First-principles data

[HSE] wurtzite gallium nitride [P63mc], Mo_i, charge +3, spin 3/2, about Cs symmetry, nucleus: Ga with 4 N at 1.93 to 2.00 Å, 3.68 Å from the atom with the most spin, mean of 2 alike (remark: the isotropic part lacks core polarization): isotropic ⁶⁹Ga hyperfine coupling a = 15.6 MHz, axial ⁶⁹Ga hyperfine coupling b (A∥ = a + 2b) = 1.41 MHz